Simulation summary

crystal & space group & system & functional & remark & result \\
\hline
bare Ru(0001) surface & - & H2O adsorbed on a full inhibitor layer of ethanol (bound by EtOH → C2H5O* + ½ H2; 5.7 per nm²), A = 1.57 nm² per cell & transition-state theory on r²SCAN+rVV10 & this method missed its lab check on layers' densities and losses; includes a rearrangement of the surface & molecular desorption activation energy from the local Arrhenius slope at 250 °C 0.54 eV; log₁₀ of the Arrhenius prefactor for desorption of the intact molecule, in s⁻¹, at 250 °C 16.9; decadic logarithm of the molecular desorption rate constant in s⁻¹ at 150 °C 10.4; decadic logarithm of the molecular desorption rate constant in s⁻¹ at 250 °C 11.7; decadic logarithm of the molecular desorption rate constant in s⁻¹ at 350 °C 12.5; decadic logarithm of the molecular desorption rate constant in s⁻¹ at 450 °C 13.1 \\
single-silanol-terminated (101) surface of α-cristobalite SiO2 with a hydroxyl density of 4.9 nm⁻² & - & etch step (*O)3Si(CF3) + HF(g) → (*O)3SiF + CHF3(g) (HF replacing CF3), simulation cell of 1.63 nm² & rev-vdW-DF2//r²SCAN+rVV10 & not checked against measurements & energy change on adsorption of the intact reactant (negative if bound) -0.60 eV; E(separated products) − E(separated reactants) -1.69 eV; reaction energy ΔEr (free reactants to adsorbed products, desorption excluded) -1.93 eV; desorption energy E_des of the volatile product 0.24 eV \\
pristine NiSi(010) in the Pnma setting with b as the smallest lattice parameter & - & C atom (in C3H10AlN; bonded to 3 H and N; one of 3 alike) of reacted AlH3(NMe3) (split into C3H11AlN (on Ni and Si) and H (on Si)), adsorption density 0.89 nm⁻² & PBEsol ΔSCF on r²SCAN+rVV10 geometries & not checked against measurements; the thin slab distorts; the surface is metastable, as it has a lower form; other products may be lower; the hole is probably overscreened in this small cell & core-level C 1s binding-energy shift (relative to C bonded to 3 H and N in gaseous AlH3(NMe3), after adding the adsorbate-free surface's work function) -0.52 eV \\
IGZO (ZnInGaO4) & No. 160 & Pt-on-Zn substitution, ordered approximant, +2 charged defect, 2 unpaired e⁻, excl. free-carrier scattering, directional avg. & PBEsol (partly with r²SCAN force constants) + T-matrix and Boltzmann transport & the same calculation in r2SCAN missed its lab check on dopants that give free carriers; the defect's scattering is probably a little low; leaves out scattering by the defect's spin or reorientation; the real, disordered material conducts heat much less well & threshold defect concentration (10% decrease in lattice thermal conductivity κ_lat, 300 K) 8.8e+18 per cm³; threshold defect concentration (50% decrease in lattice thermal conductivity κ_lat, 300 K) 2e+20 per cm³ \\
YCu4Al8 & No. 139 & DFT-r2SCAN optimised crystal structure & r²SCAN & - & G/A (ballistic) across (001) 0.453 ×10¹⁵ S/m²; G/A (ballistic) across (100) 0.408 ×10¹⁵ S/m²; G/A (ballistic) across (110) 0.439 ×10¹⁵ S/m²; G/A (ballistic) across (101) 0.439 ×10¹⁵ S/m²; G/A (ballistic) across (111) 0.435 ×10¹⁵ S/m² \\
aqueous cleavage of the Ge-O bond of Ge(GeH3)3-OH (a cluster model of germanium) by HF with H3O⁺ & - & associative mechanism, 3 additional explicit waters, preformed etchant complex at 1 mol/L & LC-ωPBE-D3(BJ)/SMD//B3LYP-D4 & this method missed its lab check & ΔGRC relative to isolated reactants (T = 25 °C) 2.7 kJ mol⁻¹; relative Gibbs energy of TS1 (Ge-F bond forming and H transfer, 25 °C, separated reactants taken as zero) 15.5 kJ mol⁻¹; G_rel of the intermediate (adduct, 25 °C, separated reactants as reference) 9.8 kJ mol⁻¹; ΔG‡ of the second TS (Ge–O scission with H transfer, 25 °C) measured from the separated reactants 10.1 kJ mol⁻¹; G(product complex) − G(separated reactants) at 25 °C -4.3 kJ mol⁻¹ \\
In-Ga-Zn oxide (amorphous, 1:3:2 metal atomic ratio) & - & O atom (bonded to 1 Ga and 2 Zn; 3.02 Å from the defect) at interstitial H (charge +1; as a hydroxyl; nearest metals Ga at 2.3 Å, Zn at 2.7 Å, In at 2.7 Å, Ga at 2.9 Å and In at 2.9 Å) & HSE06 on r²SCAN geometries & such values missed their lab check; a learned potential made the glass; the sign means little, as η is near 1 & ¹⁷O quadrupolar coupling constant C_Q -4.57 MHz \\
aqueous cleavage of the Si-H bond of Si(SiH3)(NH2)(OH)-H (a cluster model of silicon with nitrogen) by F⁻ & - & explicit solvation by 3 further H2O, 1 mol dm⁻³ etchant, by an associative mechanism & PBE0-D3(BJ)/SMD//B3LYP-D4 & this method missed its lab check & activation free energy at 25 °C (largest rise from the reactants or any earlier minimum) 70.6 kJ mol⁻¹; log10 of the Eyring rate constant per bond (s⁻¹) at 25 °C and 1 M etchant 0.4 \\
reaction HCl + S(GeH3)(GeH2OH) → GeH2Cl(OH) + SH(GeH3) in aqueous solution & - & un-ionized molecules at 1 M in pure water, without explicit solvation & r²SCAN-D4/SMD//B3LYP-D4 & checked against only a few measurements & Gibbs free energy of reaction at 25 °C -31.1 kJ mol⁻¹ \\
hydroxylated m-HfO2(-111) surface (OH coverage: 2.3 nm⁻² terminal, 2.3 nm⁻² bridging) & - & band of the antisymmetric Hf-O stretch of O bonded to two Hf (mixed with the skeletal bend at Hf bonded to seven O; one mode per cell) at the reacting site after the step O-H* + Hf(OMe)4 → O-Hf(OMe)3* + MeOH, in-plane cell area of 1.3 nm² & PBEsol & not checked against measurements; the product may have lower forms & IR intensity per cell with the field normal to the surface 98 km/mol \\
gaseous SnF4(NH3) & - & name: amminetetrafluorotin & r²SCAN-D4//ωB97X-D3(BJ) & not checked against measurements & ionization energy without geometry relaxation 12.31 eV; adiabatic ionisation potential (AIP) for forming the cation as weakly bound fragments 10.58 eV; vertical first electron affinity 0.62 eV; adiabatic electron affinity EA_ad 1.52 eV; vertical electron detachment energy of the anion 2.87 eV \\
zinc-blende GaAs & F-43m & interstitial C, charge +1, spin 1/2, about C2v symmetry, nucleus: As with 1 C at 1.92 Å and 3 Ga at 2.46 to 2.61 Å, 1.92 Å from the atom with the most spin, mean of 2 alike & r²SCAN on HSE06 geometries & - & CQ(⁷⁵As) 90.1 MHz; N↑ − N↓ in the atom's Voronoi cell 0.000 electrons \\
Hf_Ir substitutional defect in the outermost plane of the stepped Ir(211) facet & - & - & r²SCAN+rVV10 on rescaled rev-vdW-DF2 geometries & the same calculation in rev-vdW-DF2 missed its lab check on pure metals & energy to replace one iridium atom with hafnium using the elemental solids as reservoirs -3.09 eV; segregation energy E_seg with respect to the same type of site at a depth of 4.6 Å (negative if this site is favoured) -0.63 eV \\
hydroxylated wurtzite ZnO(0001), with 5.6 bridging OH per nm² & - & reaction OH* + aniline → NHPh* + H2O, 1.08 nm² cell, gas at 10 Pa & transition-state theory on ωB97M-V//r²SCAN+rVV10 & r2SCAN+rVV10 missed its lab check on sticking probabilities; no saddle was found; the polar slab has an unscreened field & log10 of the fraction of impinging molecules that react at 250 °C 0.0 \\
amorphous In-Ga oxide (In:Ga = 1:2) & - & In atom (neighbours O at 2.05, 2.05, 2.07 and 2.16 Å; nearest metal Ga at 3.15 Å; 2.72 Å from the defect) at an O vacancy (charge +1; the missing O was bonded to 2 In and 1 Ga; nearest metals Ga at 1.9 Å, In at 2.7 Å, Ga at 3.0 Å, Ga at 3.2 Å and In at 3.2 Å) & HSE06 on r²SCAN geometries & not checked against measurements; a learned potential made the glass; it may ionize in a larger cell; this method's Ga and In couplings were 30 to 70% too small in two measured radicals; the isotropic part lacks core polarization; this form is never the stable one in HSE06 & isotropic hyperfine interaction with the indium-115 nucleus 46.9 MHz; ¹¹⁵In hyperfine coupling tensor principal component (smallest in magnitude) 45.8 MHz; ¹¹⁵In A-tensor principal value (middle by absolute value) 45.9 MHz; largest-magnitude eigenvalue of the In-115 hyperfine matrix 49.0 MHz \\
amorphous gallium zinc oxide with an atomic Ga:Zn ratio of 1:2 & - & O atom (bonded to 1 Ga and 2 Zn; 4.00 Å from the defect) at an O vacancy holding one H (charge +1; as H on metal; the missing O was bonded to 4 Zn; nearest metals Zn at 1.8 Å, Zn at 2.0 Å, Zn at 2.5 Å, Zn at 3.0 Å and Ga at 3.0 Å) & r²SCAN & such values missed their lab check; a learned potential made the glass & ¹⁷O quadrupolar coupling constant C_Q 5.05 MHz; quadrupole asymmetry parameter η 0.58 \\